First-principles data

formula	space group	theory	result
Hg1 Te2 Zn1	Pna21	r2SCAN+rVV10	average volume per atom 31 Å³ per atom
Ca2 F7 Sr1	C2/m	HSE06 hybrid DFT	calculated band gap Eg 2.9 eV
Bi3 Ga1 Se6	Cmc21	r2SCAN shifted to the HSE06 gap + spin-orbit coupling	calculated energy difference ΔE (absorption onset minus band gap) 0.12 eV; lowest photon energy with direct absorption coefficient α_dir ≥ 10 μm⁻¹ 1.33 eV; 589 nm absorption coefficient due to k-conserving transitions 50 per μm; maximum theoretical PV efficiency for a 0.5-micrometer-thick absorber (direct absorption only) 28.9 %
Li4Ce3AgSe8	R-3m	r2SCAN meta-GGA	formation energy from the elements -1.6 eV atom⁻¹
Fe1 Se2 V1	P21/c	r2SCAN+rVV10 shifted to the HSE06 gap	static refractive index n(0) 3.56; high-frequency dielectric constant 12.6; refractive index at 589 nm 3.79; long-wavelength birefringence 1.061; birefringence value (Δn) at λ = 589 nm 0.879; lowest photon energy with direct absorption coefficient α_dir ≥ 1 μm⁻¹ 1.00 eV
Fe1 La2 Ru1 Si2	P-4m2	r2SCAN meta-GGA	formation energy from the elements -0.6 eV atom⁻¹
O6 Ru2 Yb1	P-31m	r2SCAN shifted to the HSE06 gap	refractive index for 589 nm light polarised normal to the c axis 2.78; c-axis refractive index at 589 nm 2.70
RbNpS3	Pm-3m	r2SCAN+rVV10	magnetisation μ0M 0.17 T; electron spin polarisation at εF 100 %